{"compound": "the gas-phase dissociative ionization e⁻ + WOCl4(SMe2) → WOCl4 + Me2S⁺ + 2 e⁻", "method": "PBE0-D3(BJ)//ωB97X-D3(BJ)", "remark": "not checked against measurements", "thermochemical threshold energy at 0 K [eV]": 9.19}
{"compound": "dissociative ionization of gas-phase AlF(OH) by electron impact to give Al(OH)⁺ + F + 2e⁻", "method": "r2SCAN-D4//ωB97X-D3(BJ)", "remark": "not checked against measurements", "thermochemical threshold energy at 0 K [eV]": 13.60}
{"compound": "gas-phase dissociative electron attachment e⁻ + WOCl4(PMe3) → WOCl4⁻ + PMe3", "method": "PBE0-D3(BJ)//ωB97X-D3(BJ)", "remark": "not checked against measurements", "thermochemical threshold energy at 0 K [eV]": -2.42}
{"compound": "electron-attachment-induced fragmentation of vapor-phase NH₂Cl into NH₂⁻ and neutral Cl", "method": "ωB97M-V//ωB97X-D3(BJ)", "remark": "not checked against measurements", "thermochemical threshold energy at 0 K [eV]": 1.94}
{"compound": "dissociative electron attachment to gas-phase MoCl(OH) forming OH⁻ and MoCl", "method": "PBE0-D3(BJ)//ωB97X-D3(BJ)", "remark": "not checked against measurements", "thermochemical threshold energy at 0 K [eV]": 2.35}
{"compound": "dissociative electron ionisation of an isolated CHF₂Br molecule giving neutral CHFBr, F⁺ and 2 outgoing electrons", "method": "ωB97M-V//ωB97X-D3(BJ)", "thermochemical threshold energy at 0 K [eV]": 22.49}
{"compound": "gas-phase dissociative ionization e⁻ + CoCp(C2H4)2 → Co(C2H4)2⁺ + Cp + 2 e⁻", "method": "r2SCAN-D4//ωB97X-D3(BJ)", "remark": "not checked against measurements", "thermochemical threshold energy at 0 K [eV]": 9.26}
{"compound": "gas-phase dissociative electron attachment e⁻ + SnMe3Et → SnMe3⁻ + C2H5", "method": "PBE0-D3(BJ)//ωB97X-D3(BJ)", "remark": "not checked against measurements", "thermochemical threshold energy at 0 K [eV]": 1.20}
{"compound": "dissociative electron ionisation of an isolated SiHFClBr molecule giving neutral SiHClBr, F⁺ and 2 outgoing electrons", "method": "B2GP-PLYP-D3(BJ)//ωB97X-D3(BJ)", "remark": "not checked against measurements", "thermochemical threshold energy at 0 K [eV]": 23.87}
{"compound": "dissociative attachment process e + RuF₅ → F⁻ + RuF₄ in the gas phase", "method": "ωB97M-V//ωB97X-D3(BJ)", "remark": "not checked against measurements", "thermochemical threshold energy at 0 K [eV]": -0.85}
{"compound": "gas-phase dissociative electron attachment e⁻ + SnMe3(OAc) → SnMe2(OAc) + CH3⁻", "method": "ωB97M-V//ωB97X-D3(BJ)", "remark": "not checked against measurements", "thermochemical threshold energy at 0 K [eV]": 2.93}
{"compound": "gas-phase ion-pair formation e⁻ + InMe(NHMe) → In(NHMe)⁺ + CH3⁻ + e⁻", "method": "B2GP-PLYP-D3(BJ)//ωB97X-D3(BJ)", "remark": "not checked against measurements", "thermochemical threshold energy at 0 K [eV]": 8.01}
{"compound": "the gas-phase dissociative electron attachment e⁻ + SiH2(NiPr2) → SiH2⁻ + NiPr2", "method": "CCSD(T)//ωB97X-D3(BJ)", "remark": "not checked against measurements", "thermochemical threshold energy at 0 K [eV]": 1.84}
{"compound": "the gas-phase dissociative ionization e⁻ + SeH(SMe) → SeH⁺ + SMe + 2 e⁻", "method": "B2GP-PLYP-D3(BJ)//ωB97X-D3(BJ)", "remark": "not checked against measurements", "thermochemical threshold energy at 0 K [eV]": 12.00}
{"compound": "gas-phase dissociative electron attachment e⁻ + ZrCp(NH2)2 → ZrCp(NH2) + NH2⁻", "method": "r2SCAN-D4//ωB97X-D3(BJ)", "remark": "not checked against measurements", "thermochemical threshold energy at 0 K [eV]": 3.61}
{"compound": "dissociative ionization of gas-phase LuBr₃ by electron impact to give LuBr₂⁺ + Br + 2e⁻", "method": "B2GP-PLYP-D3(BJ)//ωB97X-D3(BJ)", "remark": "not checked against measurements", "thermochemical threshold energy at 0 K [eV]": 11.46}